First-principles data

We ran HISS on a (11-20) slab of Cd2 Mg1 S4 Zn1 (space group R3m) (6.0 Å thick film) and found that its calculated electronic band gap is 3.66 eV.